Relaxed structures from a DFT study of these cases:
- a regular Si-Si bond with added O near the interface of SiO2 on relaxed Si0.25Ge0.75(001)
- a regular Si-Si bond near the interface of SiO2 on relaxed Si0.25Ge0.75(001)

They can include metastable forms and reference structures, such as a clean host or a free molecule. Learned potentials proposed many of the starting structures, and made any amorphous part.

A periodic cell (Ge70H4O73Si66, charge -2), relaxed in r2SCAN:
213
Lattice="11.2212 0 0 0 11.2212 0 0.0683 0.5976 30.4881" pbc="T T T"
O 10.577 5.458 0.018
H 2.637 8.358 0.054
O 5.082 8.974 0.257
O 11.159 0.327 0.432
O 5.115 6.287 0.388
Ge 6.616 1.043 0.528
Si 7.921 7.43 0.486
O 3.562 11.027 0.507
Si 4.406 4.83 0.639
Ge 1.581 7.381 0.553
Si 10.049 10.388 0.821
Si 1.001 1.486 0.881
Si 9.622 4.523 0.957
Si 5.685 7.691 1.135
Ge 5.632 3.012 1.801
Si 2.784 0.358 1.875
Ge 2.678 5.74 2.002
Ge 0.027 8.652 1.977
Ge 8.266 0.073 2.087
Ge 11.008 3.013 2.144
Ge 8.368 5.944 2.289
Ge 4.288 7.246 3.198
Ge 6.874 9.645 3.245
Ge 4.215 1.653 3.315
Ge 1.557 10.015 3.318
Ge 7.02 4.296 3.442
Ge 9.644 1.553 3.496
Ge 1.328 4.357 3.455
Ge 9.902 7.298 3.544
Ge 5.653 0.101 4.654
Ge 11.228 0.134 4.746
Ge 5.546 5.76 4.729
Si 2.939 8.62 4.702
Si 2.826 2.999 4.772
Si 8.444 8.684 4.823
Si 8.399 2.994 4.906
Ge 0.02 5.808 4.9
Ge 1.424 1.583 6.132
Ge 7.056 7.178 6.108
Si 4.238 10.009 6.112
Ge 6.994 1.542 6.164
Si 4.189 4.38 6.161
Si 9.809 4.381 6.218
Ge 1.525 7.249 6.151
Si 9.846 9.981 6.188
Ge 2.839 0.147 7.536
Ge 5.627 8.608 7.506
Ge 8.463 0.163 7.561
Ge 5.591 2.981 7.551
Ge 11.233 2.985 7.559
Ge 2.852 5.785 7.575
Ge 8.419 5.775 7.582
Ge 0.039 8.609 7.565
Ge 4.199 1.586 8.994
Ge 9.838 1.583 9.001
Ge 7.035 4.346 9.003
Ge 1.435 4.368 8.988
Ge 4.241 7.218 8.982
Ge 9.826 7.202 8.991
Ge 1.457 9.977 9.013
Ge 7.051 9.97 8.97
Si 2.839 3.002 10.39
Si 8.467 2.98 10.389
Ge 11.21 5.745 10.394
Ge 5.609 5.77 10.393
Si 2.863 8.592 10.4
Si 8.431 8.603 10.376
Ge 5.633 11.381 10.39
Ge 11.243 11.38 10.419
Si 9.803 9.965 11.739
Ge 1.463 1.618 11.796
Ge 7.078 1.601 11.785
Si 9.822 4.336 11.781
Si 4.205 4.376 11.767
Ge 1.448 7.158 11.755
Ge 7.036 7.197 11.771
Si 4.244 9.97 11.76
Ge 8.426 5.734 13.145
Ge 11.179 8.547 13.088
Ge 11.243 3.012 13.219
Ge 5.652 3.058 13.158
Ge 2.821 5.719 13.208
Ge 5.592 8.58 13.193
Ge 2.906 11.392 13.152
Ge 8.48 11.368 13.184
Ge 1.392 9.961 14.421
Ge 4.338 1.612 14.582
Ge 9.844 1.601 14.635
Ge 9.838 7.092 14.558
Ge 4.141 7.191 14.636
Ge 7.087 9.923 14.586
Ge 1.448 4.343 14.732
Ge 7 4.465 14.679
Si 8.511 8.528 15.939
Si 2.665 8.596 15.922
Si 8.427 3.021 15.985
Ge 0.086 11.349 15.963
Ge 5.758 11.37 16.002
Si 2.883 2.874 16.055
Ge 11.246 5.822 16.141
Ge 5.569 5.926 16.146
Ge 3.772 10.37 17.039
Si 2.044 0.86 17.139
Si 10.317 9.505 17.111
Si 7.221 1.549 17.338
Si 0.842 7.834 17.266
Si 4.273 4.299 17.383
Si 7.066 7.391 17.439
Ge 9.904 4.21 17.486
H 10.921 3.168 17.982
O 8.426 0.895 18.287
O 7.747 6.282 18.411
Si 5.562 2.674 18.538
O 3.319 5.081 18.522
O 6.504 8.549 18.487
H 3.971 10.014 18.511
O 9.893 9.921 18.657
O 1.874 0.808 18.806
O 1.041 7.71 18.922
O 4.385 1.614 18.996
Si 8.898 5.505 19.232
Si 9.022 11.078 19.374
Si 2.948 1.589 19.735
O 0.912 5.222 19.676
Si 2.404 4.628 19.779
O 9.962 6.613 19.785
O 2.296 3.045 19.878
O 6.241 3.193 19.918
Si 0.342 6.709 19.985
Si 6.675 9.159 19.978
O 7.725 10.383 20.064
O 10.001 0.617 20.443
O 8.178 4.837 20.535
O 5.233 9.694 20.525
Si 6.729 4.275 20.994
O 7.17 8.009 21.029
O 5.606 5.439 21.055
O 3.21 0.995 21.2
O 3.007 5.127 21.182
O 3.99 7.513 21.304
O 0.683 7.155 21.496
Si 4.247 5.976 21.732
Si 4.445 8.993 21.767
Si 10.582 11.456 21.919
O 10.076 9.934 22.118
O 3.152 9.831 22.227
O 0.97 11.445 22.185
O 6.862 3.5 22.39
Si 2.579 11.347 22.396
Si 6.964 7.989 22.642
O 5.566 8.784 22.948
O 9.918 1.235 22.99
Si 0.536 6.908 23.085
O 6.923 6.477 23.194
O 4.25 5.81 23.338
O 11.056 5.496 23.417
O 8.182 8.685 23.397
Si 9.703 9.161 23.479
O 10.791 8.018 23.729
O 3.112 0.656 23.827
O 1.972 7.004 23.8
Si 6.589 3.042 23.909
O 5.191 2.256 24.045
O 9.77 3.484 24.239
O 7.709 1.95 24.314
Si 9.323 1.956 24.308
Si 3.235 6.3 24.511
Si 10.143 4.978 24.654
Si 7.21 5.918 24.699
O 9.741 10.156 24.707
O 6.64 4.399 24.809
Si 4.109 1.393 24.885
O 8.816 5.88 24.862
O 2.795 5.013 25.362
O 3.964 7.394 25.437
O 9.839 1.273 25.68
O 3.218 2.449 25.707
O 6.54 6.957 25.751
O 4.824 11.597 25.935
O 10.974 4.989 26.021
Si 10.285 10.962 25.962
O 0.678 10.881 26.055
Si 3.252 3.888 26.43
Si 5.204 7.587 26.47
O 5.287 9.164 26.837
O 4.704 4.237 27.036
O 2.947 10.391 27.246
Si 4.554 10.578 27.199
O 9.656 10.285 27.279
Si 1.498 11.036 27.456
Si 10.723 4.984 27.623
O 2.24 3.848 27.658
O 1.467 1.37 27.845
O 4.947 6.734 27.81
O 9.186 5.367 27.928
O 11.013 3.487 28.207
O 0.534 6.093 28.215
Si 5.165 5.188 28.277
Si 1.266 2.846 28.454
O 6.715 4.847 28.524
O 0.718 10.198 28.59
O 5 11.156 28.649
Si 10.365 9.778 28.654
O 10.369 8.18 28.84
Si 8.087 5.452 29.135
Si 0.166 7.061 29.483
O 4.264 4.874 29.582
O 7.843 6.957 29.63
H 7.354 2.114 29.721
O 9.596 10.56 29.812
O 1.635 2.817 30.011
Si 5.044 11.134 30.321
O 8.604 4.492 30.356

A periodic cell (Ge70H4O73Si66, charge +2), relaxed in r2SCAN:
213
Lattice="11.2212 0 0 0 11.2212 0 0.0683 0.5976 30.4881" pbc="T T T"
O 10.599 5.532 0.07
O 3.428 0.303 0.245
O 11.076 0.357 0.351
Ge 1.653 7.424 0.389
Ge 6.654 1.178 0.471
Si 6.783 6.247 0.542
Si 4.808 4.787 0.62
O 6.483 7.83 0.733
Si 0.88 1.55 0.801
Si 9.664 4.446 0.823
Si 10.056 10.373 0.786
O 4.842 9.674 0.956
Si 2.718 0.487 1.75
Ge 2.911 5.819 1.785
Ge 5.678 2.95 1.914
Ge 0.108 8.647 1.909
Si 5.679 8.649 1.894
Ge 8.32 0.207 2.012
Ge 11.02 3.068 2.162
Ge 8.332 5.718 2.244
Ge 1.589 10.051 3.231
Ge 4.159 1.641 3.297
Ge 1.463 4.441 3.297
Ge 4.247 7.244 3.276
Ge 9.842 7.282 3.343
Ge 7.046 9.927 3.395
Ge 9.676 1.605 3.508
Ge 7.02 4.218 3.541
Ge 0.046 0.143 4.719
Ge 5.565 0.158 4.731
Si 2.826 3.037 4.748
Si 2.891 8.64 4.727
Ge 0.018 5.817 4.753
Ge 5.572 5.775 4.778
Si 8.476 8.623 4.811
Si 8.413 2.965 4.994
Ge 1.432 1.614 6.105
Ge 7.059 7.189 6.128
Ge 1.452 7.253 6.103
Si 4.213 9.99 6.136
Si 9.864 9.989 6.142
Ge 6.979 1.536 6.208
Si 4.181 4.389 6.151
Si 9.856 4.401 6.174
Ge 5.624 8.612 7.545
Ge 2.836 0.172 7.55
Ge 0.027 2.997 7.567
Ge 5.574 3 7.588
Ge 2.817 5.798 7.56
Ge 8.452 5.782 7.583
Ge 0.021 8.614 7.575
Ge 8.463 11.354 7.577
Ge 4.196 1.59 9.011
Ge 9.837 1.587 8.98
Ge 1.44 4.375 8.99
Ge 7.049 4.358 8.992
Ge 4.219 7.21 8.969
Ge 9.828 7.208 9.001
Ge 1.45 9.989 8.998
Ge 7.049 9.966 8.99
Si 2.837 3.007 10.417
Si 8.466 2.977 10.399
Ge 5.606 5.774 10.404
Ge 11.217 5.752 10.419
Si 2.851 8.597 10.409
Si 8.428 8.598 10.41
Ge 5.637 11.389 10.422
Ge 11.242 11.391 10.43
Si 9.808 9.97 11.744
Ge 1.46 1.619 11.806
Ge 7.083 1.605 11.801
Si 9.824 4.334 11.783
Si 4.212 4.374 11.777
Ge 1.457 7.161 11.767
Ge 7.03 7.194 11.782
Si 4.24 9.965 11.762
Ge 11.181 8.55 13.11
Ge 11.242 3.015 13.244
Ge 5.657 3.061 13.189
Ge 2.827 5.719 13.234
Ge 8.423 5.726 13.164
Ge 5.585 8.578 13.216
Ge 2.908 11.394 13.17
Ge 8.488 11.37 13.21
Ge 1.4 9.96 14.43
Ge 4.345 1.603 14.598
Ge 9.841 7.083 14.564
Ge 7.094 9.915 14.595
Ge 9.851 1.6 14.66
Ge 7.006 4.464 14.707
Ge 4.148 7.185 14.658
Ge 1.452 4.338 14.754
Si 8.513 8.516 15.946
Si 2.671 8.599 15.931
Si 8.439 3.026 16.013
Ge 0.095 11.342 15.977
Ge 5.766 11.362 16.018
Si 2.894 2.866 16.073
Ge 11.238 5.811 16.16
Ge 5.573 5.917 16.176
Si 10.314 9.501 17.12
Ge 3.784 10.363 17.055
Si 2.056 0.851 17.158
Si 0.842 7.832 17.263
Si 7.235 1.541 17.356
Si 4.279 4.289 17.415
Ge 9.911 4.203 17.533
Si 7.075 7.382 17.463
H 10.942 3.153 17.971
O 8.458 0.891 18.268
O 7.758 6.262 18.413
O 3.313 5.075 18.522
O 6.515 8.555 18.471
H 3.997 9.996 18.518
Si 5.569 2.652 18.57
O 9.89 9.914 18.654
O 1.88 0.79 18.81
O 1.042 7.71 18.901
O 4.378 1.606 19.002
Si 8.897 5.508 19.28
Si 9.029 11.078 19.385
O 0.909 5.229 19.658
Si 2.941 1.582 19.756
Si 2.392 4.621 19.786
O 9.968 6.621 19.794
O 2.281 3.037 19.853
O 6.29 3.157 19.922
Si 0.352 6.718 19.984
Si 6.673 9.168 19.973
O 7.711 10.402 20.042
O 10.01 0.602 20.452
O 5.223 9.684 20.501
O 8.177 4.83 20.568
Si 6.727 4.248 21.019
O 5.593 5.399 21.028
O 7.185 8.019 21.01
O 3.199 0.994 21.218
O 2.996 5.108 21.188
O 3.999 7.489 21.268
O 0.728 7.193 21.471
Si 4.248 5.958 21.716
Si 4.437 8.971 21.741
Si 10.58 11.438 21.937
O 10.063 9.922 22.138
O 3.133 9.797 22.187
O 0.965 11.427 22.207
O 6.814 3.467 22.414
Si 2.574 11.31 22.396
Si 6.963 7.987 22.622
O 5.557 8.769 22.925
O 9.903 1.21 23.007
Si 0.547 6.902 23.049
O 6.92 6.46 23.141
O 11.046 5.477 23.291
O 4.263 5.808 23.325
O 8.171 8.667 23.409
Si 9.698 9.129 23.488
O 10.786 7.982 23.716
O 3.14 0.57 23.835
O 1.963 6.966 23.81
Si 6.574 3.028 23.948
O 5.199 2.21 24.154
Si 9.342 1.945 24.327
O 9.86 3.45 24.286
O 7.731 1.983 24.359
Si 3.234 6.256 24.495
Si 10.171 4.985 24.558
Si 7.216 5.911 24.642
O 6.611 4.411 24.813
O 8.82 5.842 24.794
O 9.756 10.085 24.754
Si 4.086 1.32 24.918
O 2.806 4.941 25.318
O 3.955 7.31 25.484
O 9.848 1.237 25.697
O 3.133 2.352 25.712
O 6.574 6.979 25.696
O 11.053 5.13 25.903
Si 10.265 10.929 25.989
O 4.749 11.532 26.028
O 0.655 10.821 26.162
Si 3.221 3.809 26.378
Si 5.232 7.527 26.452
O 5.231 9.085 26.924
O 4.687 4.091 26.995
O 9.587 10.3 27.327
Si 4.509 10.502 27.271
O 2.906 10.341 27.447
Si 10.776 5.018 27.475
O 2.243 3.831 27.647
Si 1.449 10.999 27.562
O 9.246 5.454 27.809
O 5.101 6.6 27.783
O 1.437 1.338 27.95
O 10.976 3.494 28.021
Si 5.281 5.031 28.152
O 0.566 6.061 28.213
O 6.828 4.553 28.294
Si 1.208 2.861 28.387
Si 10.273 9.731 28.668
O 0.614 10.197 28.705
O 10.299 8.126 28.835
O 5.028 11.038 28.751
Si 8.128 5.243 28.937
Si 0.154 7.05 29.425
O 4.541 4.836 29.59
O 7.61 6.65 29.59
H 7.416 2.313 29.72
O 9.464 10.369 29.916
O 1.443 2.969 29.981
O 8.767 4.359 30.166
Si 4.947 11.467 30.327
H 2.738 9.04 30.367

A periodic cell (Ge70H4O73Si66, charge -1, net moment 1 μB), relaxed in r2SCAN:
213
Lattice="11.2212 0 0 0 11.2212 0 0.0683 0.5976 30.4881" pbc="T T T"
O 10.603 5.452 0.018
H 2.655 8.359 0.044
O 5.125 9.008 0.237
O 11.139 0.309 0.386
O 5.144 6.314 0.447
Ge 6.628 1.066 0.508
Ge 1.588 7.39 0.539
O 3.573 11.027 0.497
Si 4.418 4.848 0.648
Si 7.772 7.202 0.598
Si 10.049 10.383 0.841
Si 1 1.452 0.851
Si 9.69 4.46 0.931
Si 5.604 7.763 1.203
Ge 5.632 3.016 1.79
Si 2.787 0.356 1.858
Ge 2.663 5.735 1.985
Ge 0.062 8.664 1.99
Ge 8.264 0.091 2.083
Ge 11.041 2.969 2.144
Ge 8.498 5.838 2.352
Ge 4.241 7.223 3.223
Ge 6.876 9.656 3.232
Ge 4.212 1.656 3.307
Ge 1.571 10.039 3.33
Ge 6.999 4.285 3.448
Ge 9.646 1.552 3.504
Ge 1.332 4.35 3.453
Ge 9.939 7.323 3.564
Ge 5.647 0.101 4.647
Ge 5.554 5.772 4.738
Si 2.936 8.638 4.72
Ge 11.231 0.141 4.757
Si 2.831 2.999 4.771
Si 8.437 8.688 4.815
Si 8.402 2.999 4.909
Ge 0.034 5.803 4.906
Ge 1.429 1.59 6.137
Ge 7.062 7.187 6.115
Si 4.244 10.018 6.122
Ge 6.992 1.54 6.159
Si 4.192 4.38 6.159
Si 9.812 4.385 6.22
Ge 1.529 7.247 6.159
Si 9.846 9.983 6.186
Ge 2.841 0.153 7.542
Ge 5.63 8.615 7.512
Ge 8.465 0.168 7.56
Ge 5.594 2.982 7.55
Ge 11.236 2.99 7.563
Ge 2.86 5.786 7.58
Ge 8.422 5.778 7.585
Ge 0.04 8.611 7.566
Ge 4.201 1.591 8.997
Ge 9.84 1.587 9.001
Ge 7.037 4.348 9.002
Ge 1.438 4.373 8.99
Ge 4.246 7.222 8.985
Ge 9.828 7.204 8.993
Ge 1.457 9.981 9.012
Ge 7.054 9.977 8.972
Si 2.841 3.006 10.391
Si 8.468 2.983 10.387
Ge 11.213 5.749 10.396
Ge 5.612 5.772 10.393
Si 2.863 8.595 10.399
Si 8.434 8.608 10.377
Ge 0.024 11.385 10.419
Ge 5.635 11.387 10.392
Si 9.805 9.97 11.739
Ge 1.464 1.622 11.797
Ge 7.08 1.605 11.785
Si 9.823 4.339 11.78
Si 4.206 4.379 11.767
Ge 1.45 7.163 11.755
Ge 7.038 7.2 11.769
Si 4.243 9.974 11.759
Ge 8.427 5.737 13.144
Ge 11.18 8.551 13.087
Ge 11.243 3.016 13.219
Ge 5.653 3.062 13.157
Ge 2.821 5.723 13.207
Ge 5.592 8.583 13.191
Ge 2.907 11.396 13.152
Ge 8.481 11.373 13.183
Ge 1.392 9.964 14.418
Ge 4.339 1.616 14.58
Ge 9.843 1.606 14.634
Ge 9.837 7.096 14.556
Ge 4.141 7.194 14.634
Ge 7.087 9.927 14.583
Ge 1.448 4.348 14.731
Ge 6.999 4.468 14.678
Si 8.508 8.532 15.935
Si 2.664 8.6 15.92
Si 8.428 3.025 15.985
Ge 0.083 11.351 15.957
Ge 5.757 11.374 15.999
Si 2.883 2.878 16.052
Ge 11.244 5.824 16.139
Ge 5.566 5.926 16.144
Ge 3.771 10.375 17.034
Si 2.041 0.864 17.13
Si 10.314 9.51 17.109
Si 7.219 1.553 17.338
Si 0.84 7.838 17.264
Si 4.27 4.302 17.386
Si 7.062 7.392 17.435
Ge 9.905 4.212 17.487
H 10.923 3.169 17.974
O 8.423 0.898 18.285
O 7.746 6.28 18.401
Si 5.558 2.673 18.541
O 3.313 5.083 18.521
O 6.495 8.546 18.478
H 3.972 10.021 18.505
O 9.889 9.926 18.653
O 1.865 0.81 18.794
O 1.036 7.713 18.917
O 4.375 1.615 18.985
Si 8.894 5.507 19.231
Si 9.013 11.078 19.374
Si 2.938 1.589 19.727
O 0.906 5.226 19.671
Si 2.395 4.628 19.777
O 9.956 6.616 19.781
O 2.287 3.045 19.871
O 6.237 3.18 19.925
Si 0.337 6.713 19.982
Si 6.664 9.157 19.971
O 7.714 10.38 20.055
O 9.985 0.608 20.454
O 8.17 4.836 20.529
O 5.221 9.689 20.518
Si 6.726 4.268 20.995
O 7.161 8.006 21.021
O 5.597 5.426 21.056
O 3.2 0.988 21.189
O 2.996 5.122 21.183
O 3.981 7.507 21.297
O 0.677 7.162 21.492
Si 4.238 5.971 21.728
Si 4.434 8.989 21.759
Si 10.569 11.448 21.927
O 10.065 9.93 22.143
O 3.142 9.827 22.223
O 0.958 11.441 22.179
O 6.871 3.496 22.393
Si 2.566 11.342 22.384
Si 6.952 7.984 22.632
O 5.554 8.778 22.941
O 9.906 1.218 23.008
Si 0.526 6.906 23.079
O 6.912 6.47 23.181
O 4.241 5.81 23.336
O 11.047 5.488 23.397
O 8.166 8.673 23.399
Si 9.687 9.147 23.495
O 10.776 8.004 23.736
O 3.091 0.659 23.816
O 1.958 7 23.803
Si 6.584 3.038 23.909
O 5.191 2.24 24.038
Si 9.321 1.945 24.324
O 7.707 1.958 24.335
O 9.793 3.465 24.262
Si 3.228 6.303 24.507
Si 10.141 4.974 24.637
Si 7.199 5.912 24.684
O 9.708 10.115 24.75
O 6.617 4.398 24.808
Si 4.093 1.39 24.868
O 8.804 5.86 24.851
O 2.798 5.021 25.372
O 3.957 7.395 25.439
O 9.831 1.251 25.696
O 3.219 2.454 25.698
O 6.54 6.958 25.739
O 4.782 11.583 25.926
O 10.979 5.016 26.004
Si 10.257 10.939 25.988
O 0.649 10.829 26.092
Si 3.256 3.888 26.425
Si 5.206 7.589 26.456
O 5.277 9.164 26.841
O 4.706 4.232 27.047
Si 4.532 10.572 27.192
O 9.623 10.298 27.329
O 2.927 10.368 27.297
Si 1.473 11.014 27.483
Si 10.74 4.989 27.599
O 2.247 3.838 27.658
O 1.45 1.357 27.836
O 4.974 6.738 27.808
O 9.204 5.385 27.93
O 11.012 3.491 28.187
O 0.556 6.086 28.208
Si 5.174 5.193 28.269
Si 1.261 2.838 28.433
O 6.724 4.838 28.536
O 0.68 10.21 28.641
O 5.004 11.173 28.632
Si 10.337 9.754 28.681
O 10.358 8.152 28.846
Si 8.108 5.414 29.127
Si 0.184 7.051 29.47
O 4.282 4.914 29.59
H 7.374 2.138 29.707
O 7.847 6.921 29.666
O 9.534 10.427 29.897
O 1.622 2.808 29.996
O 8.64 4.463 30.346
Si 5.053 11.17 30.292

A periodic cell (Ge70H4O73Si66, charge -1, net moment 1 μB), relaxed in r2SCAN:
213
Lattice="11.2212 0 0 0 11.2212 0 0.0683 0.5976 30.4881" pbc="T T T"
O 10.616 5.535 0.057
O 11.123 0.316 0.333
O 3.57 11.156 0.399
Ge 6.681 1.157 0.484
O 5.65 5.721 0.523
Ge 1.654 7.42 0.478
O 5.341 9.317 0.458
Si 4.506 4.571 0.661
Si 6.999 6.62 0.702
Si 0.972 1.469 0.806
Si 10.083 10.363 0.827
Si 9.685 4.489 0.886
Si 5.942 8.459 1.726
Si 2.762 0.369 1.798
Ge 5.627 2.874 1.906
Ge 2.807 5.768 1.871
Ge 8.348 0.189 2.024
Ge 0.104 8.649 1.959
Ge 11.063 3.015 2.102
Ge 8.421 5.756 2.339
Ge 4.311 7.239 3.204
Ge 4.154 1.578 3.339
Ge 1.594 10.025 3.3
Ge 1.412 4.398 3.372
Ge 7.052 9.864 3.359
Ge 9.706 1.599 3.51
Ge 6.991 4.215 3.509
Ge 9.904 7.29 3.463
Ge 0.042 0.14 4.736
Ge 5.582 0.101 4.714
Ge 5.569 5.755 4.749
Si 2.939 8.606 4.703
Si 2.825 3.008 4.751
Ge 0.033 5.789 4.824
Si 8.482 8.624 4.828
Si 8.412 2.963 4.946
Ge 1.439 1.596 6.131
Ge 1.502 7.231 6.122
Ge 7.059 7.166 6.129
Si 4.232 9.955 6.148
Ge 6.998 1.51 6.185
Si 4.184 4.371 6.153
Si 9.838 4.376 6.203
Si 9.863 9.989 6.168
Ge 5.644 8.596 7.529
Ge 2.847 11.366 7.538
Ge 0.026 2.989 7.558
Ge 5.589 2.973 7.551
Ge 2.843 5.78 7.555
Ge 8.451 5.766 7.579
Ge 0.04 8.6 7.553
Ge 8.473 11.365 7.565
Ge 4.204 1.578 9.003
Ge 9.845 1.582 8.992
Ge 7.048 4.338 8.992
Ge 1.444 4.369 8.991
Ge 4.239 7.2 8.976
Ge 9.835 7.201 8.997
Ge 1.457 9.973 9.005
Ge 7.062 9.964 8.983
Si 2.847 3.001 10.39
Si 8.475 2.975 10.382
Ge 11.223 5.749 10.398
Ge 5.618 5.759 10.383
Si 2.869 8.59 10.387
Si 8.443 8.6 10.385
Ge 0.033 11.383 10.41
Ge 5.646 11.383 10.396
Si 9.821 9.965 11.736
Ge 1.467 1.619 11.793
Ge 7.087 1.603 11.791
Si 9.823 4.34 11.774
Si 4.22 4.367 11.768
Ge 1.463 7.162 11.753
Ge 7.04 7.191 11.766
Si 4.243 9.971 11.751
Ge 8.43 5.733 13.147
Ge 11.191 8.548 13.086
Ge 2.918 11.401 13.141
Ge 11.248 3.021 13.21
Ge 5.668 3.065 13.165
Ge 2.835 5.718 13.2
Ge 5.596 8.582 13.182
Ge 8.498 11.372 13.178
Ge 1.402 9.969 14.414
Ge 4.348 1.614 14.582
Ge 9.854 1.611 14.633
Ge 9.844 7.096 14.56
Ge 4.147 7.196 14.631
Ge 7.098 9.926 14.578
Ge 1.457 4.347 14.726
Ge 7.005 4.469 14.696
Si 8.521 8.53 15.936
Si 2.668 8.603 15.918
Si 2.893 2.879 16.048
Si 8.436 3.026 15.988
Ge 0.093 11.352 15.957
Ge 5.772 11.374 15.996
Ge 11.253 5.829 16.138
Ge 5.573 5.935 16.144
Ge 3.783 10.377 17.029
Si 2.053 0.864 17.127
Si 10.321 9.511 17.108
Si 7.226 1.554 17.338
Si 0.841 7.844 17.259
Si 4.27 4.309 17.38
Si 7.068 7.4 17.436
Ge 9.915 4.215 17.488
H 10.929 3.176 17.994
O 8.431 0.918 18.301
O 7.737 6.28 18.407
Si 5.56 2.681 18.527
O 3.31 5.097 18.513
O 6.513 8.557 18.487
H 3.984 10.022 18.5
O 9.904 9.943 18.653
O 1.874 0.814 18.793
O 1.045 7.725 18.916
O 4.383 1.625 18.995
Si 8.896 5.513 19.228
Si 9.025 11.09 19.376
Si 2.941 1.601 19.722
O 0.905 5.239 19.68
Si 2.395 4.639 19.769
O 9.955 6.63 19.775
O 2.285 3.055 19.863
O 6.251 3.195 19.906
Si 0.335 6.729 19.974
Si 6.679 9.168 19.977
O 7.734 10.384 20.067
O 9.991 0.623 20.463
O 8.181 4.845 20.536
O 5.236 9.706 20.519
Si 6.733 4.272 20.985
O 7.161 8.015 21.035
O 5.606 5.432 21.057
O 3.19 1.004 21.191
O 3.002 5.127 21.176
O 3.992 7.515 21.275
O 0.664 7.19 21.487
Si 4.243 5.98 21.712
Si 4.436 8.996 21.744
Si 10.567 11.464 21.935
O 3.134 9.824 22.199
O 10.032 9.959 22.166
O 0.953 11.431 22.185
O 6.862 3.49 22.384
Si 2.562 11.338 22.371
Si 6.937 7.992 22.642
O 5.539 8.789 22.944
O 9.932 1.251 23.022
Si 0.497 6.923 23.066
O 6.878 6.481 23.202
O 4.237 5.836 23.325
O 10.977 5.518 23.363
O 8.153 8.665 23.42
Si 9.666 9.161 23.51
O 10.776 8.035 23.745
O 3.093 0.634 23.812
O 1.925 6.971 23.803
Si 6.578 3.029 23.897
O 5.193 2.216 24.041
O 7.714 1.964 24.331
Si 9.327 1.962 24.336
O 9.793 3.485 24.314
Si 3.203 6.279 24.49
Si 10.111 5.013 24.631
Si 7.156 5.907 24.697
O 6.591 4.387 24.801
O 9.666 10.119 24.775
Si 4.098 1.356 24.86
O 8.76 5.869 24.872
O 2.797 4.962 25.316
O 3.897 7.357 25.47
O 9.831 1.261 25.709
O 3.221 2.402 25.714
O 6.478 6.921 25.778
O 4.787 11.54 25.916
O 10.981 5.117 25.979
Si 10.234 10.944 26
O 0.625 10.8 26.105
Si 3.251 3.856 26.395
Si 5.141 7.551 26.488
O 5.213 9.125 26.881
O 4.702 4.207 27.017
Si 4.518 10.564 27.199
O 2.91 10.423 27.346
O 9.591 10.331 27.354
Si 1.437 11.034 27.495
O 2.226 3.842 27.619
Si 10.737 5.063 27.57
O 1.363 1.384 27.809
O 9.219 5.533 27.905
O 4.897 6.702 27.85
O 10.971 3.55 28.139
O 0.588 6.095 28.225
Si 5.165 5.147 28.255
Si 1.21 2.873 28.391
O 6.745 4.887 28.466
O 5.045 11.164 28.625
Si 10.311 9.755 28.686
O 0.648 10.241 28.665
O 10.369 8.153 28.81
Si 8.103 5.507 29.078
Si 0.201 7.081 29.461
O 4.307 4.755 29.576
H 7.428 2.339 29.738
O 7.801 6.995 29.708
O 9.498 10.359 29.936
O 1.573 2.843 29.955
O 8.664 4.524 30.26
Si 5.097 11.352 30.263
H 2.764 9.017 30.469
